Computed values

Cu1 Ge1 P1 Zr1 [P4/nmm, No. 129] by DFT-PBEsol → density of states within about 0.4 eV of the Fermi level 0.183 states/eV per atom
Hf4 S2 Se5 Te1 [P3m1, No. 156] by r2SCAN+D3(BJ) → density of states within about 0.4 eV of the Fermi level 0.171 states/eV per atom
americium iodide AmI₃ [P6₃/m, No. 176] by DFT-PBEsol (remark: doubtful) → density of states within about 0.4 eV of the Fermi level 1.609 states/eV per atom, spin polarisation near the Fermi level 93.34 %
CaLaTeSe [P4/mmm], 3 + 3 superlattice by HSE12 → density of states within about 0.4 eV of the Fermi level 0.278 states/eV per atom
CrMoB [P4/mbm], 1 + 1 superlattice by TM → density of states within about 0.4 eV of the Fermi level 0.745 states/eV per atom
zirconium hafnium chromium selenide ZrHfCrSe [Pmma, No. 51], m/n superlattice, m = 2, n = 2 by DFT-PBEsol → density of states within about 0.4 eV of the Fermi level 0.885 states/eV per atom, spin polarisation near the Fermi level 20.03 %, largest spin moment on one atom 2.265 μB
Pd₂AuZn intermetallic [P4/mmm, No. 123] by v2-sregTM → density of states within about 0.4 eV of the Fermi level 0.510 states/eV per atom
A15 V3Ga [Pm-3n] by DFT (LDA) → density of states within about 0.4 eV of the Fermi level 1.505 states/eV per atom, largest spin moment on one atom 0.000 μB
Ag2 As1 Ba1 Sb1 [I4mm, No. 107], m/n superlattice, m = 1, n = 1 by DFT-HSE06 → density of states within about 0.4 eV of the Fermi level 0.274 states/eV per atom
barium cobalt rhodium phosphide BaCoRhP₂ [I4̄m2, No. 119] by OFR2 → density of states within about 0.4 eV of the Fermi level 0.743 states/eV per atom
Cu2AgIn [Pmmn] by DFT-r2SCAN → density of states within about 0.4 eV of the Fermi level 0.268 states/eV per atom
Zr8FeNiCo2 [P422], 1 + 1 superlattice by DFT-PBEsol → density of states within about 0.4 eV of the Fermi level 1.232 states/eV per atom
strontium tin oxide Sr₆Sn₂O [P3̄m1, No. 164] by DFT-r2SCAN (remark: doubtful: the average over energy may be far from the value at the Fermi level itself, and can even change the other way) → density of states within about 0.4 eV of the Fermi level 0.212 states/eV per atom
TiMo intermetallic [Pmmm, No. 47], m/n superlattice, m = 1, n = 1 by DFT (LDA) → density of states within about 0.4 eV of the Fermi level 1.256 states/eV per atom
PtPdNiGa intermetallic [Pmmm, No. 47] by HISS → density of states within about 0.4 eV of the Fermi level 0.181 states/eV per atom, spin polarisation near the Fermi level -10.23 %, largest spin moment on one atom 0.938 μB
Au2 Cu1 Pd1 Pt2 Ti2 [P4̄m2, No. 115], m/n superlattice, m = 2, n = 2 by OFR2 → density of states within about 0.4 eV of the Fermi level 0.608 states/eV per atom
hafnium zirconium boride HfZrB [P2/m, No. 10], m/n superlattice, m = 1, n = 1 by WC → density of states within about 0.4 eV of the Fermi level 0.632 states/eV per atom
Au2 Hf1 Ni2 Si4 Zr1 [P4̄m2, No. 115], m/n superlattice, m = 1, n = 1 by WC → density of states within about 0.4 eV of the Fermi level 0.371 states/eV per atom
TiIr intermetallic [P4/mmm, No. 123] by TPSS → density of states within about 0.4 eV of the Fermi level 0.933 states/eV per atom
tantalum titanium silicide TaTiSi [P4/mbm, No. 127], m/n superlattice, m = 1, n = 1 by HSE03 → density of states within about 0.4 eV of the Fermi level 0.497 states/eV per atom
Ti₃Ag₃Pt₂ intermetallic [R3̄m, No. 166], m/n superlattice, m = 1, n = 1 by vdW-DF-cx → density of states within about 0.4 eV of the Fermi level 1.095 states/eV per atom
WIr₂Ga intermetallic [P4/mmm, No. 123] by LAK → density of states within about 0.4 eV of the Fermi level 0.326 states/eV per atom
BaCa₂Zn₂Cd₂ intermetallic [R3̄m, No. 166] by HSEsol → density of states within about 0.4 eV of the Fermi level 0.656 states/eV per atom
HfTiC [R3m], 1 + 1 superlattice by DFT-r2SCAN → density of states within about 0.4 eV of the Fermi level 0.439 states/eV per atom